DFT results

Calculations on C5H10N2O2 [#15] with r2SCANh yield a calculated bandgap of 6.56 eV.
Calculations on NbPt [P4/nmm] (on the lattice of NbCu) with SCAN yield a calculated bandgap of 0.00 eV. Experimentally, unstrained NbPt (phase not stated) has a band gap of 0 eV (a metal, no gap).
Calculations on MnCo5Tl6 [#65] (under biaxial strain of -1% in the (001) plane) with HSE06 yield a calculated bandgap of 0.00 eV.
Calculations on BePb3S4 [I-42m] with vdW-DF2 yield a calculated bandgap of 0.42 eV.
With LDA, we obtain for NaIn2Br3 [#12] (ordered C2 structure with 50% unlike-atom pairs) a calculated bandgap of 1.89 eV.
Calculations on TaNb6WC4 [P3m1] with r2SCAN+SOC yield a calculated bandgap of 0.00 eV.
With r²SCAN, we obtain for RbTlZn2P2 [P-3m1] a calculated bandgap of 0.68 eV.
Calculations on Cs2NaZnF6 [#225] (under biaxial strain of +0.5% in the (111) plane) with r²SCAN yield a calculated bandgap of 0.00 eV.
Calculations on AlGaS2 [#8] (constrained to the AlGaSe2 lattice) with HSE06+D3 yield a calculated bandgap of 2.35 eV.
With HSE12, we obtain for Ti5Al2C3 [#166] (under biaxial strain of -2% in the (11-20) plane) a calculated bandgap of 0.00 eV.
Calculations on a nanosheet of SnMoS4 (isotropic in-plane strain of +3.2%) with HSE12s yield a calculated bandgap of 0.34 eV.
With HSE06, we obtain for NpNi2Ge2 [P4/mmm] (+1% uniaxial strain along [001]) a calculated bandgap of 0.00 eV.